Calculated properties

Ti3Pt3GeSi2 (#174), on the lattice of Ti3Co3GeSi2 by r2SCAN → calculated Eg 0.0 eV
InAl2Sb3 (#156) by GW (G0W0 from PBE) → calculated Eg 1.0 eV
MgZnO2 (#166) by rSCAN → calculated Eg 3.1 eV [experiment: Mg0.5Zn0.5O (alloy): band gap = 4.5 eV (film, metastable solid solution)]
RhCuAl2 (#10) by r2SCAN → calculated Eg 0.0 eV
Pb2Zn5STe6 (#160) by HSE06 (remark: doubtful: the step to a band edge, which was taken from another method's bands, may not hold here) → calculated Eg 0.4 eV
Bi2Te (#129) by PBEsol+D3(BJ) → calculated Eg 0.0 eV
ScTi2BiO6 (R3), on the lattice of ScAl2BiO6 by LAK → calculated Eg 0.0 eV
cubic perovskite calcium titanium trioxide by GW (G0W0 from PBE) → calculated Eg 3.4 eV [experiment: CaTiO3 (perovskite): band gap = 3.5 eV (approximate value)]
hafnium(IV) oxide, nanosheet, +2.4% biaxial strain in its plane by PBE → calculated Eg 4.7 eV
H2NbBiO6 (#148) by HSE06@PBE → calculated Eg 2.4 eV
silicon(IV) oxide (#15), +1.5% uniaxial strain along [001] by PBE → calculated Eg 5.5 eV [experiment: unstrained SiO2 (quartz, P3121): band gap = 9.0 eV (approximate)]
Zn4S3Se (P3m1), +1% uniaxial strain along [0001] by PBE → calculated Eg 1.8 eV